c-boron nitride | r2SCAN+rVV10 | elastic tensor component C33: 825 GPa | elastic tensor component C44: 470 GPa | elastic tensor component C66: 470 GPa; vs observed: C44 480 GPa (cubic)
monoclinic BrFeO5Te2 [P21/c, #14] | PBE0 | enthalpy of formation: -1.11 eV atom⁻¹